Relaxed structures from a DFT study of interstitial O near the interface of orthorhombic Hf0.5Zr0.5O2(100) on amorphous SiO2

They can include metastable forms and reference structures, such as a clean host or a free molecule. Learned potentials proposed many of the starting structures, and made any amorphous part.

A periodic cell (Hf25O175Si37Zr25, charge +1, net moment 1 μB), relaxed in r2SCAN:
262
Lattice="11.3069 0 0 0.0483 11.343 0 0 0 25.8547" pbc="T T T"
O 11.18 10.268 0.016
O 6.725 1.064 0.139
O 2.858 6.008 0.144
O 4.925 7.655 0.217
O 9.3 1.874 0.28
O 0.325 6.767 0.304
O 7.248 8.832 0.256
O 4.865 4.104 0.385
O 2.437 10.919 0.373
Zr 2.421 1.833 0.936
Zr 9.108 4.11 0.925
Hf 1.081 4.962 0.916
Hf 3.547 9.3 1.055
Zr 11.292 8.599 1.163
Hf 5.908 2.769 1.336
Zr 4.636 5.835 1.263
Zr 6.829 10.695 1.252
Hf 10.465 0.599 1.416
Hf 8.226 7.39 1.387
O 8.795 10.721 1.728
O 4.253 1.58 1.764
O 10.914 3.678 1.809
O 6.585 6.186 1.839
O 1.855 8.434 1.877
O 0.937 1.081 2.448
O 7.688 3.31 2.41
O 2.028 3.405 2.428
O 5.33 10.074 2.398
O 9.917 7.917 2.543
O 3.217 5.579 2.649
O 8.891 5.601 2.572
O 6.488 1.014 2.725
O 4.161 7.914 2.654
O 11.042 10.224 2.669
O 0.704 6.11 2.926
O 5.291 4.009 2.992
O 7.491 8.644 2.979
O 3.015 10.71 3.014
O 9.788 1.605 3.095
Zr 4.605 0.499 3.6
Zr 0.262 2.845 3.595
Zr 7.057 5.103 3.627
Zr 2.419 7.317 3.599
Zr 9.271 9.687 3.701
Hf 5.651 8.576 3.947
Hf 7.952 1.804 3.995
Hf 3.43 4.067 3.993
Hf 10.307 6.292 3.993
Hf 1.258 10.876 3.96
O 3.496 1.974 4.443
O 10.325 4.231 4.494
O 5.821 6.516 4.46
O 1.25 8.787 4.494
O 8.086 11.085 4.512
O 0.512 1.274 5.02
O 7.299 3.546 5.042
O 9.572 8.081 5.048
O 5.069 10.325 5.018
O 2.756 5.8 5.112
O 1.681 3.547 5.216
O 8.467 5.825 5.216
O 6.177 1.285 5.317
O 3.944 8.07 5.259
O 10.713 10.372 5.252
O 9.169 2.001 5.737
O 4.686 4.238 5.702
O 0.185 6.51 5.709
O 6.958 8.795 5.701
O 2.477 11.073 5.708
Zr 0.079 8.622 6.248
Zr 2.316 1.796 6.266
Zr 9.117 4.067 6.275
Zr 4.578 6.327 6.259
Zr 6.854 10.882 6.271
Hf 10.38 0.626 6.582
Hf 5.862 2.865 6.638
Hf 1.375 5.122 6.634
Hf 8.13 7.407 6.576
Hf 3.651 9.673 6.586
O 10.965 3.954 7.135
O 6.431 6.236 7.108
O 1.933 8.551 7.124
O 4.143 1.72 7.183
O 8.683 10.822 7.163
O 0.841 1.114 7.59
O 9.881 7.957 7.639
O 5.399 10.222 7.645
O 7.628 3.415 7.696
O 3.152 5.651 7.693
O 8.785 5.678 7.837
O 11.05 10.209 7.808
O 2.009 3.382 7.93
O 4.286 7.972 7.861
O 6.53 1.14 7.974
O 0.763 6.265 8.325
O 9.774 1.727 8.384
O 5.242 3.95 8.402
O 7.51 8.575 8.413
O 3.08 10.794 8.387
Zr 0.192 2.864 8.927
Zr 6.934 5.202 8.893
Zr 2.5 7.433 8.866
Zr 9.236 9.76 8.867
Zr 4.749 0.63 8.955
Hf 10.232 6.422 9.142
Hf 1.224 10.821 9.133
Hf 7.945 1.918 9.316
Hf 3.431 4.04 9.344
Hf 5.653 8.7 9.251
O 1.187 8.752 9.645
O 5.731 6.625 9.708
O 10.361 4.368 9.758
O 3.555 1.967 10.009
O 8.269 11.25 9.992
O 0.649 1.21 10.107
O 9.597 8.156 10.238
O 2.732 5.829 10.259
O 5.234 10.457 10.257
O 7.335 3.698 10.363
O 8.439 5.95 10.389
O 10.716 10.383 10.357
O 3.889 8.222 10.534
O 1.625 3.546 10.629
O 6.203 1.484 10.651
O 9.264 2.205 11.021
O 4.715 4.337 11.023
O 11.291 6.538 11.021
O 7.047 8.911 11.072
O 2.242 10.83 11.107
Zr 9.118 4.242 11.435
Zr 4.452 6.418 11.437
Zr 0.144 8.666 11.448
Zr 2.176 1.56 11.515
Hf 10.002 0.416 11.668
Zr 6.736 11.036 11.74
Hf 1.25 5.274 11.85
Hf 8.334 7.471 11.771
Hf 5.929 3.055 12.112
O 6.385 6.4 12.232
O 1.832 8.236 12.293
Hf 3.325 9.559 12.346
O 10.897 4 12.487
O 0.251 1.472 12.629
O 8.457 11.238 12.633
O 3.022 5.837 12.842
O 9.889 8.104 12.916
O 10.925 10.28 12.943
O 3.393 0.888 12.999
O 7.889 3.217 12.957
O 8.709 5.727 13.014
O 6.007 1.278 13.14
O 5.166 10.39 13.13
O 4.593 7.825 13.17
O 1.88 3.267 13.27
O 7.239 8.544 13.296
Si 0.27 2.875 13.413
O 4.456 3.369 13.499
Si 6.092 7.4 13.52
Si 4.741 0.498 13.82
O 0.804 5.856 13.773
O 7.046 3.987 13.909
Si 10.32 9.229 14.038
O 2.673 9.863 14.204
Si 2.279 6.129 14.333
Si 3.143 3.498 14.382
Si 7.859 5.405 14.361
O 6.665 6.479 14.749
O 0.291 8.701 14.846
O 11.033 2.744 14.876
O 9.149 9.507 15.124
O 2.906 4.886 15.166
O 2.532 7.442 15.216
Si 1.858 8.923 15.218
O 4.75 0.677 15.439
O 2.867 2.36 15.498
O 8.787 5.194 15.628
O 0.431 0.342 15.945
Si 11.099 1.8 16.188
Si 4.113 1.854 16.397
O 9.552 1.575 16.592
O 5.085 3.166 16.551
O 9.642 7.446 16.678
Si 9.218 9.011 16.691
O 1.764 9.555 16.723
Si 9.527 5.863 16.917
Si 0.571 10.569 17.144
O 10.903 5.058 17.163
O 0.592 2.654 17.3
O 7.543 3.083 17.316
O 7.775 9.196 17.448
O 10.424 9.854 17.371
Si 6.083 3.582 17.766
O 3.687 1.42 17.9
Si 8.736 2.16 17.854
Si 11.144 3.791 18.168
O 6.169 5.159 18.164
O 8.726 5.574 18.265
O 0.829 0.052 18.501
O 8.108 0.921 18.66
O 9.781 3.069 18.709
Si 7.067 8.935 18.919
O 5.6 2.747 19.061
Si 7.37 5.821 19.074
O 5.452 9.06 19.188
O 7.323 7.401 19.305
Si 4.281 1.86 19.365
O 0.729 4.247 19.404
O 1.266 6.865 19.677
O 7.776 9.976 19.933
Si 8.46 0.068 19.983
O 0.582 9.365 19.98
Si 0.331 10.946 19.96
O 4.736 0.538 20.149
O 10.081 11.221 20.108
O 3.316 2.675 20.398
Si 1.18 5.412 20.396
O 3.08 8.688 20.415
O 7.482 5.089 20.498
Si 1.535 8.216 20.539
Si 4.683 8.774 20.612
O 2.652 5.121 20.961
O 1.015 0.407 21.133
O 8 0.933 21.24
O 5.097 4.367 21.215
O 5.212 7.427 21.347
Si 3.586 3.916 21.443
Si 4.704 0.15 21.726
O 0.178 5.508 21.668
O 5.05 9.918 21.704
Si 6.583 4.618 21.75
O 1.016 7.955 22.06
O 7.211 3.255 22.32
O 3.281 0.43 22.378
Si 7.252 1.655 22.437
Si 1.707 0.645 22.555
O 5.774 1.021 22.566
Si 0.427 6.633 22.813
O 6.48 5.762 22.894
Si 5.458 7.022 22.9
O 3.393 3.67 23.039
O 1.402 2.128 23.135
O 4.068 6.702 23.646
O 10.375 6.775 23.668
O 6.167 8.227 23.744
O 1.24 10.913 23.665
O 8.119 1.37 23.781
O 1.592 6.237 23.845
Si 2.512 2.842 24.119
Si 2.805 6.958 24.655
O 3.308 1.723 24.956
O 2.632 8.484 25.167
Si 5.87 8.679 25.246
Si 1.137 11.097 25.248
Si 7.93 1.894 25.269
Si 10.175 6.439 25.254
O 1.868 3.578 25.471
O 10.675 4.787 25.498
O 7.436 3.398 25.621
O 5.199 10.107 25.628
O 0.587 1.222 25.772
O 8.631 5.893 25.808
O 9.672 7.986 25.847

A periodic cell (Hf25O175Si37Zr25, charge -1, net moment 1 μB), relaxed in r2SCAN:
262
Lattice="11.3069 0 0 0.0483 11.343 0 0 0 25.8547" pbc="T T T"
O 9.68 7.984 0.001
O 11.186 10.257 0.018
O 6.724 1.065 0.145
O 2.867 6.003 0.164
O 4.93 7.649 0.232
O 9.304 1.882 0.275
O 0.341 6.776 0.306
O 7.254 8.833 0.251
O 4.873 4.122 0.387
O 2.441 10.918 0.365
Zr 9.106 4.119 0.948
Zr 2.408 1.838 0.956
Hf 1.087 4.976 0.962
Hf 3.551 9.309 1.086
Zr 11.296 8.6 1.187
Zr 4.636 5.836 1.307
Zr 6.83 10.694 1.27
Hf 10.46 0.603 1.427
Hf 5.897 2.781 1.35
Hf 8.226 7.395 1.401
O 8.795 10.731 1.721
O 4.243 1.594 1.764
O 10.912 3.685 1.818
O 6.591 6.194 1.849
O 1.86 8.437 1.878
O 0.938 1.079 2.438
O 7.677 3.318 2.415
O 2.016 3.406 2.44
O 5.319 10.071 2.397
O 8.891 5.607 2.581
O 9.913 7.92 2.555
O 6.472 1.015 2.724
O 3.189 5.575 2.662
O 4.156 7.904 2.665
O 11.036 10.23 2.673
O 0.694 6.12 2.923
O 5.277 4.036 2.988
O 7.485 8.666 2.96
O 3.015 10.711 2.995
O 9.78 1.62 3.077
Zr 4.596 0.511 3.623
Zr 0.254 2.85 3.617
Zr 2.422 7.319 3.639
Zr 7.057 5.119 3.657
Zr 9.273 9.685 3.724
Hf 7.94 1.819 4.005
Hf 3.42 4.079 4.033
Hf 10.306 6.299 4.026
Hf 5.652 8.583 3.967
Hf 1.266 10.871 3.971
O 3.493 1.992 4.44
O 10.337 4.244 4.506
O 5.819 6.525 4.465
O 1.251 8.788 4.492
O 8.096 11.102 4.503
O 0.509 1.27 4.991
O 7.282 3.56 5.048
O 5.067 10.335 5.019
O 2.748 5.812 5.136
O 9.566 8.084 5.058
O 1.671 3.553 5.245
O 8.472 5.825 5.228
O 10.724 10.356 5.247
O 6.172 1.299 5.309
O 3.945 8.081 5.267
O 9.178 2.032 5.684
O 4.681 4.258 5.712
O 0.192 6.519 5.713
O 6.961 8.803 5.665
O 2.495 11.087 5.685
Zr 2.297 1.806 6.308
Zr 9.11 4.083 6.306
Zr 4.572 6.35 6.309
Zr 0.076 8.621 6.287
Zr 6.852 10.892 6.282
Hf 10.365 0.629 6.556
Hf 8.123 7.431 6.62
Hf 3.656 9.689 6.618
Hf 5.853 2.89 6.661
Hf 1.362 5.128 6.704
O 6.433 6.233 7.122
O 1.929 8.592 7.133
O 8.678 10.824 7.147
O 4.138 1.755 7.18
O 10.937 3.999 7.185
O 0.811 1.111 7.537
O 7.624 3.442 7.706
O 3.149 5.66 7.712
O 9.89 7.974 7.654
O 5.412 10.236 7.653
O 11.031 10.225 7.82
O 6.539 1.153 7.931
O 8.782 5.704 7.872
O 4.271 7.985 7.868
O 1.967 3.397 7.983
O 9.738 1.756 8.225
O 0.752 6.316 8.337
O 7.52 8.587 8.326
O 5.249 3.948 8.43
O 3.08 10.849 8.357
Zr 2.5 7.454 8.908
Zr 9.238 9.789 8.903
Zr 4.768 0.665 8.969
Zr 0.058 2.874 9.007
Zr 6.957 5.224 8.955
Hf 1.232 10.844 9.124
Hf 10.211 6.482 9.231
Hf 7.942 1.924 9.3
Hf 5.705 8.713 9.295
Hf 3.416 4.043 9.382
O 5.704 6.625 9.687
O 1.191 8.798 9.651
O 10.397 4.499 9.871
O 0.852 1.274 9.998
O 3.606 2.001 10.024
O 8.268 11.309 9.984
O 2.745 5.849 10.269
O 9.605 8.237 10.267
O 5.137 10.475 10.255
O 7.401 3.655 10.414
O 8.41 6.003 10.439
O 10.717 10.527 10.389
O 6.216 1.462 10.602
O 9.674 2.226 10.553
O 3.883 8.226 10.556
O 1.663 3.583 10.698
O 6.991 8.938 10.93
O 0.049 6.659 11.029
O 4.736 4.341 11.059
O 2.241 10.827 11.128
Zr 2.21 1.573 11.518
Zr 4.475 6.434 11.469
Zr 0.152 8.784 11.467
Zr 9.095 4.216 11.555
Zr 6.714 10.951 11.68
Hf 9.877 0.483 11.795
Hf 1.234 5.326 11.853
Hf 8.258 7.593 11.862
Hf 5.945 3.053 12.142
O 6.393 6.459 12.197
O 1.823 8.29 12.336
O 8.783 2.269 12.411
Hf 3.348 9.561 12.351
O 10.932 4.043 12.519
O 0.296 1.501 12.556
O 8.43 10.877 12.59
O 3.021 5.838 12.85
O 9.93 8.214 12.908
O 3.461 0.894 12.989
O 8.781 5.824 13.033
O 10.966 10.406 13.008
O 6.086 1.255 13.137
O 5.198 10.37 13.136
O 4.601 7.809 13.201
O 1.901 3.253 13.308
Si 0.287 2.869 13.393
O 7.236 3.971 13.361
O 7.308 8.383 13.525
O 4.498 3.356 13.561
Si 6.105 7.358 13.589
Si 4.807 0.49 13.806
O 0.813 5.877 13.799
Si 10.336 9.315 14.047
Si 7.76 5.269 14.198
O 2.719 9.881 14.237
Si 2.292 6.132 14.342
Si 3.156 3.495 14.401
O 6.488 6.205 14.697
O 11.037 2.662 14.849
O 0.304 8.757 14.864
O 2.914 4.886 15.184
O 2.534 7.444 15.235
Si 1.88 8.934 15.217
O 9.203 9.62 15.167
O 4.786 0.676 15.434
O 2.866 2.348 15.518
O 8.641 5.04 15.54
O 0.376 0.282 15.983
Si 11.075 1.759 16.181
Si 4.119 1.83 16.388
O 9.533 7.373 16.505
O 9.524 1.565 16.596
O 5.071 3.155 16.562
Si 9.219 8.961 16.657
O 1.789 9.539 16.747
Si 9.406 5.785 16.759
O 10.8 5.004 17.048
Si 0.554 10.497 17.165
O 0.556 2.632 17.295
O 7.516 3.07 17.339
O 10.448 9.707 17.431
O 7.789 9.158 17.454
Si 6.058 3.58 17.769
O 3.7 1.39 17.9
Si 8.716 2.151 17.858
Si 11.093 3.801 18.108
O 6.12 5.155 18.172
O 8.668 5.577 18.172
O 0.804 0.009 18.514
O 8.096 0.912 18.675
O 9.756 3.071 18.709
Si 7.078 8.915 18.917
Si 7.352 5.809 19.04
O 5.586 2.746 19.073
O 5.463 9.059 19.198
O 0.675 4.324 19.327
O 7.313 7.382 19.328
Si 4.276 1.845 19.363
O 1.276 6.899 19.687
O 7.788 9.952 19.937
Si 8.447 0.056 19.994
Si 0.316 10.955 19.985
O 0.566 9.378 20.071
O 10.067 11.236 20.14
O 4.738 0.532 20.16
O 3.309 2.656 20.4
Si 1.161 5.43 20.366
O 3.086 8.718 20.424
O 7.479 5.061 20.46
Si 1.548 8.231 20.575
Si 4.692 8.785 20.622
O 2.629 5.094 20.919
O 1.001 0.448 21.136
O 5.078 4.377 21.211
O 7.959 0.902 21.256
Si 3.57 3.908 21.435
O 5.198 7.432 21.359
Si 4.695 0.153 21.739
Si 6.577 4.616 21.721
O 0.181 5.515 21.658
O 5.064 9.925 21.718
O 1.061 7.936 22.096
O 7.198 3.251 22.293
O 3.264 0.418 22.375
Si 7.232 1.655 22.448
Si 1.693 0.659 22.565
O 5.748 1.036 22.587
Si 0.45 6.612 22.831
O 6.495 5.764 22.862
Si 5.459 7.014 22.909
O 3.375 3.675 23.032
O 1.395 2.141 23.145
O 4.079 6.672 23.657
O 10.395 6.765 23.678
O 1.225 10.921 23.665
O 8.106 1.387 23.786
O 6.163 8.217 23.755
O 1.614 6.2 23.855
Si 2.505 2.853 24.137
Si 2.817 6.944 24.674
O 3.303 1.729 24.957
O 2.647 8.475 25.159
Si 7.926 1.902 25.284
Si 10.186 6.44 25.271
Si 5.867 8.674 25.262
Si 1.135 11.094 25.256
O 1.866 3.585 25.488
O 10.681 4.795 25.519
O 7.432 3.406 25.628
O 5.199 10.104 25.631
O 0.583 1.221 25.767
O 8.634 5.895 25.811

A periodic cell (Hf25O175Si37Zr25, charge -2), relaxed in r2SCAN:
262
Lattice="11.3069 0 0 0.0483 11.343 0 0 0 25.8547" pbc="T T T"
O 11.183 10.269 0.027
O 6.708 1.075 0.173
O 2.875 6.012 0.156
O 4.943 7.651 0.227
O 7.263 8.851 0.239
O 9.293 1.881 0.257
O 0.349 6.793 0.295
O 4.868 4.129 0.387
O 2.439 10.928 0.365
Zr 9.102 4.133 0.95
Zr 2.406 1.857 0.956
Hf 1.091 4.987 0.962
Hf 3.553 9.32 1.084
Zr 11.29 8.61 1.198
Zr 4.639 5.843 1.312
Zr 6.83 10.698 1.291
Hf 10.454 0.624 1.44
Hf 5.892 2.793 1.365
Hf 8.224 7.408 1.398
O 8.794 10.756 1.725
O 4.236 1.607 1.765
O 10.908 3.687 1.81
O 6.597 6.203 1.84
O 1.86 8.447 1.862
O 7.679 3.328 2.418
O 2.014 3.428 2.417
O 5.303 10.092 2.401
O 0.935 1.102 2.453
O 8.892 5.622 2.569
O 9.901 7.939 2.555
O 6.465 1.034 2.738
O 3.18 5.598 2.657
O 4.153 7.923 2.657
O 11.03 10.25 2.679
O 0.683 6.135 2.911
O 7.473 8.7 2.939
O 5.274 4.061 2.979
O 3.001 10.725 3.009
O 9.777 1.632 3.094
Zr 4.588 0.523 3.636
Zr 0.251 2.871 3.629
Zr 2.42 7.348 3.641
Zr 7.06 5.134 3.661
Zr 9.271 9.709 3.741
Hf 7.938 1.827 4.027
Hf 3.416 4.101 4.03
Hf 10.301 6.314 4.028
Hf 5.647 8.606 3.976
Hf 1.25 10.901 3.993
O 3.48 2.011 4.428
O 5.82 6.548 4.446
O 10.319 4.253 4.495
O 1.229 8.811 4.477
O 8.08 11.113 4.503
O 0.498 1.305 5.031
O 7.282 3.573 5.046
O 5.056 10.355 5.031
O 2.742 5.837 5.124
O 9.56 8.109 5.053
O 1.668 3.581 5.216
O 8.468 5.843 5.217
O 6.172 1.31 5.308
O 3.939 8.1 5.256
O 10.717 10.403 5.271
O 9.158 2.027 5.742
O 4.676 4.274 5.691
O 0.185 6.541 5.699
O 6.957 8.824 5.656
O 2.473 11.102 5.697
Zr 2.3 1.832 6.306
Zr 9.095 4.098 6.33
Zr 4.562 6.371 6.307
Zr 0.071 8.656 6.299
Zr 6.847 10.916 6.307
Hf 10.363 0.659 6.644
Hf 8.109 7.443 6.616
Hf 3.641 9.706 6.638
Hf 5.849 2.897 6.664
Hf 1.359 5.16 6.683
O 4.137 1.737 7.144
O 6.415 6.244 7.096
O 1.928 8.559 7.105
O 8.686 10.842 7.144
O 10.94 4.007 7.152
O 0.837 1.156 7.615
O 9.892 7.965 7.634
O 7.612 3.452 7.705
O 3.146 5.687 7.703
O 5.406 10.258 7.665
O 11.041 10.247 7.842
O 6.529 1.181 7.938
O 1.988 3.429 7.915
O 8.753 5.712 7.856
O 4.276 8.01 7.867
O 0.745 6.294 8.336
O 7.506 8.594 8.304
O 9.762 1.776 8.397
O 5.21 3.96 8.38
O 3.055 10.82 8.361
Zr 2.513 7.465 8.918
Zr 9.213 9.761 8.904
Zr 4.754 0.68 8.991
Zr 0.189 2.91 8.994
Zr 6.895 5.236 8.959
Hf 10.203 6.435 9.202
Hf 1.232 10.885 9.203
Hf 5.697 8.751 9.319
Hf 7.916 1.949 9.363
Hf 3.407 4.065 9.393
O 1.199 8.794 9.632
O 5.716 6.69 9.683
O 10.305 4.39 9.815
O 3.463 1.971 9.908
O 8.255 11.286 9.921
O 0.606 1.266 10.158
O 9.604 8.18 10.225
O 2.711 5.873 10.274
O 5.131 10.5 10.281
O 7.305 3.714 10.382
O 8.395 6.009 10.41
O 10.701 10.41 10.38
O 6.173 1.463 10.584
O 1.59 3.599 10.602
O 3.902 8.252 10.572
O 4.772 4.466 10.927
O 7.047 9.001 10.924
O 11.318 6.588 11.021
O 9.183 2.218 11.099
O 2.219 10.838 11.1
Zr 8.984 4.299 11.511
Zr 4.444 6.465 11.494
Zr 0.169 8.7 11.455
Zr 2.266 1.571 11.649
Hf 10.059 0.47 11.684
Zr 6.756 11.02 11.674
Hf 8.246 7.6 11.845
Hf 1.19 5.255 11.881
Hf 5.762 3.16 12.233
O 6.405 6.424 12.175
O 1.841 8.316 12.328
Hf 3.366 9.611 12.443
O 3.739 2.723 12.483
O 10.773 3.998 12.525
O 8.488 11.206 12.579
O 0.292 1.498 12.659
O 2.955 5.819 12.833
O 9.915 8.229 12.884
O 3.384 0.377 13.048
O 8.812 5.87 13
O 11.01 10.37 12.986
O 5.953 1.294 13.14
O 7.551 3.832 13.229
O 5.367 10.269 13.162
O 1.744 3.41 13.302
O 4.627 7.722 13.272
Si 0.221 2.909 13.44
O 7.324 8.334 13.525
Si 6.148 7.269 13.604
Si 4.828 0.342 13.841
O 0.746 5.89 13.792
O 4.995 4.026 13.863
Si 3.41 3.544 14.036
Si 10.365 9.304 14.03
Si 7.871 5.179 14.153
Si 2.234 6.031 14.373
O 2.795 9.686 14.367
O 6.622 6.115 14.678
O 10.91 2.639 14.87
O 0.296 8.721 14.878
O 3.15 2.305 15.126
O 2.891 4.758 15.083
O 9.214 9.626 15.131
Si 1.865 8.804 15.302
O 2.443 7.293 15.354
O 4.867 0.538 15.474
O 8.773 4.97 15.49
O 0.412 0.264 15.974
Si 11.081 1.731 16.185
Si 4.192 1.831 16.244
O 5.193 3.093 16.498
O 9.528 7.365 16.471
Si 9.21 8.956 16.614
O 9.564 1.478 16.69
Si 9.452 5.77 16.724
O 1.741 9.461 16.813
O 10.86 5.036 17.074
O 0.601 2.637 17.249
Si 0.537 10.478 17.163
O 7.59 3.078 17.384
O 7.772 9.154 17.4
O 10.415 9.712 17.418
Si 6.097 3.541 17.741
O 3.628 1.496 17.762
Si 8.769 2.146 17.915
Si 11.163 3.803 18.092
O 6.125 5.12 18.148
O 8.675 5.56 18.118
O 0.77 0.017 18.506
O 9.836 3.074 18.723
O 8.101 0.95 18.756
Si 7.069 8.9 18.861
O 5.571 2.706 19.028
Si 7.362 5.792 18.986
Si 4.206 1.865 19.25
O 5.456 9.043 19.154
O 0.758 4.309 19.314
O 7.309 7.367 19.262
O 1.299 6.898 19.675
O 7.774 9.927 19.895
Si 8.443 0.019 20.018
O 4.581 0.513 20.042
Si 0.311 10.946 19.98
O 0.598 9.376 20.052
O 10.058 11.171 20.156
O 3.29 2.692 20.333
O 7.498 5.074 20.423
Si 1.204 5.429 20.356
O 3.105 8.716 20.429
Si 1.568 8.228 20.564
Si 4.713 8.799 20.596
O 2.674 5.127 20.926
O 0.969 0.456 21.136
O 5.109 4.343 21.192
O 7.972 0.808 21.32
Si 3.59 3.903 21.405
O 5.227 7.46 21.353
Si 4.644 0.188 21.634
O 0.212 5.508 21.643
O 5.098 9.976 21.648
Si 6.607 4.617 21.685
O 1.065 7.936 22.081
O 7.267 3.257 22.236
O 3.239 0.398 22.345
O 5.68 1.142 22.431
Si 7.207 1.662 22.418
Si 1.675 0.661 22.561
O 6.512 5.765 22.829
Si 0.466 6.609 22.82
Si 5.478 7.019 22.898
O 3.383 3.652 22.999
O 1.389 2.146 23.139
O 4.099 6.667 23.644
O 10.41 6.761 23.667
O 1.21 10.932 23.671
O 8.009 1.38 23.795
O 1.634 6.207 23.842
O 6.172 8.223 23.75
Si 2.508 2.857 24.124
Si 2.836 6.949 24.666
O 3.3 1.732 24.948
O 2.674 8.482 25.14
Si 7.899 1.908 25.294
Si 10.195 6.45 25.267
Si 5.873 8.684 25.259
Si 1.129 11.107 25.264
O 1.871 3.601 25.47
O 10.685 4.807 25.521
O 7.422 3.417 25.633
O 5.201 10.11 25.631
O 0.581 1.235 25.775
O 8.639 5.908 25.801
O 9.685 7.993 25.849
